According to r²SCAN+SOC, the PdAuBi6(11-20) surface [No. 148] (10.5 Å film) has an electronic DOS in a window of about ±0.2 eV centered on the Fermi energy of 0.467 states/eV per atom.
At the HSE06 level, the ZrPtZn2(1 1 0) surface [No. 216] (4.5 Å film) (remark: doubtful: it includes the strain energy of another functional's geometry) shows a surface energy γ of 1.50 J/m^2.
According to PBEsol, the BaCa3Ge2(1 1 0) surface [No. 26] (13.0 Å film) has a theoretical Eg of 0.31 eV.
At the r²SCAN level, Zn substituting for Pd in SrPdAgGe2 [I-4m2] (1 in 5) shows a cell parameter a of 4.446 angstrom, a lattice parameter c of 10.43 angstrom, a mean dopant-site bond length (CN = 4) of 2.646 angstrom and a volumetric strain based on volume per atom of 0.290 %.
According to HISS, a (0001) surface slab of MnPt2Ni9 (about 12 Å thick ({111} on the underlying cubic axes), with Fe for the outermost Ni) has an electronic DOS in a window of about ±0.2 eV centered on the Fermi energy of 0.172 states/eV per atom, a degree of spin polarisation around EF of 1.56 % and a highest spin magnetic moment among all atomic sites of 4.098 Bohr magnetons.
At the r²SCAN level, the Fe3PtNi3(1 0 0) surface [No. 107] (5.1 Å film) (remark: doubtful: the cells may differ in a second way, such as a distortion that only some of them made, so their differences needn't come from the stated change) shows a surface energy γ of 2.23 J/m^2.
At the r²SCAN level, the NaLi2LaP2(11-20) surface [No. 164] (4.3 Å film) shows an electron affinity (EA) of 2.19 eV.
According to r²SCAN, a K atom occupying a Sr lattice site in Sr2Ag3AlSn4 [No. 21] (1 in 6) (remark: doubtful: it includes the strain energy of another functional's geometry) has a ΔE_sub of 1.33 eV.
According to r²SCAN+SOC, P substituting for S (next to 2 Nb and 1 W) in a sheet of NbWSnS6 (1 in 30) has an electronic DOS in a window of about ±0.4 eV centered on the Fermi energy of 0.275 states/eV per atom.
According to PBEsol, Cr2Pd5Pt [I4/mmm] (remark: not the ground state) has an E_form of -0.09 eV atom⁻¹.
At the r²SCAN level, the TiVRhGa(1 1 0) surface [No. 216] (6.5 Å film) shows a mean nearest-neighbour (NN) spacing of 2.573 angstrom, a slab thickness between the outermost nuclei of 4.536 angstrom and a shortest interatomic distance of 2.487 angstrom.
At the PBEsol+D3 level, the Rb4SSe(11-20) surface [No. 166] (8.3 Å film) (remark: doubtful: it includes the strain energy of another functional's geometry) shows a surface energy γ of 0.42 J/m^2.
At the r²SCAN+D3(BJ)+SOC level, the SrCaSb(1 0 0) surface [No. 139] (9.7 Å film) shows an electron affinity (EA) of 2.48 eV.
At the HSE06 level, the BaAgI3(0 0 1) surface [No. 12] (5.1 Å film) shows a theoretical Eg of 4.09 eV.
At the PBEsol level, Pt2Ag [No. 143] shows an electronic DOS in a window of about ±0.4 eV centered on the Fermi energy of 0.855 states/eV per atom.
According to r²SCAN, BeCu2GeSe4 [No. 121] has a cell parameter a of 5.383 angstrom and a lattice parameter c of 11.21 angstrom.
At the HSEsol level, a 2D slab of InCl3 shows an E_vac − E_VBM of 9.12 eV.
According to r²SCAN+rVV10, a neutral O interstitial in HfZrGa2 [C2] (32-atom cell) has an electronic DOS in a window of about ±0.4 eV centered on the Fermi energy of 0.451 states/eV per atom.
At the HISS level, a neutral H interstitial in Ca5CoO6 [C2/m] (36-atom cell) shows a theoretical energy gap between occupied and unoccupied states of 3.330 eV, a total spin moment per cell of 8 Bohr magnetons and a highest spin magnetic moment among all atomic sites of 2.763 Bohr magnetons.
According to MS-B86bl, a (110) film of Zr3NbPd2 (about 10 Å thick ({110} on the underlying cubic axes), with Pt for the outermost Pd) has a WF of 3.77 eV.
According to TPSS, the CsKPdH2(1 1 0) surface [No. 107] (9.0 Å film) has an electron affinity (EA) of 1.51 eV.
According to HSE06, the (100) surface of AgGaS2 [Pmn21] (7.8 Å film) has a theoretical direct gap Eg,dir of 2.756 eV. In the lab, bulk AgGaS2 (I-42d) shows a band gap of 2.7 eV (300 K, thermal gap).
At the r²SCAN level, neutral interstitial Cu in Cs2SbSnH [No. 2] (30-atom cell, from the pure elements) shows an E_form of 1.43 eV.
According to BEEF-vdW, the Ta2WMo(1 1 0) surface [No. 123] (4.5 Å film) (remark: doubtful: it includes the strain energy of another functional's geometry) has a surface energy γ of 2.95 J/m^2.
According to SevenNet-l3i5 (machine-learned potential), SrCaF2 [No. 166] has a C44 of 20.20 GPa and a ν (Hill average) of 0.229.
According to PBEsol, neutral Al on the Mg site (next to 4 Al, 9 Mg and 1 Sr) in SrMg7Al5 [No. 8] (26-atom cell, from the pure elements) has an E_form of 0.16 eV.
According to SOGGA, the PtNi3(1 0 0) surface [No. 139] (9.0 Å film) has a WF of 5.10 eV.
According to LDA, a Sn atom occupying an Al lattice site (next to 3 Ni and 3 Pd) in Zr2PdNi3Al2 [No. 156] (1 in 8) has an electronic DOS in a window of about ±0.4 eV centered on the Fermi energy of 0.625 states/eV per atom.
According to HSE06, the (101) surface of MnFe2Ni3 [P4/mmm] (4.8 Å film) has a WF of 4.18 eV.
At the HSEsol level, the La3Y2(10-11) surface [No. 166] (9.3 Å film) shows a theoretical Eg of 0.00 eV.
According to r²SCAN, the hcp Er(10-10) surface (6.1 Å film) has a degree of spin polarisation around EF of -71.55 % and a highest spin magnetic moment among all atomic sites of 3.039 Bohr magnetons.
At the r²SCAN+D3(BJ) level, a 2D slab of CaS2O6 [No. 146] (2 layers) (remark: doubtful) shows an electron affinity (EA) of 2.18 eV.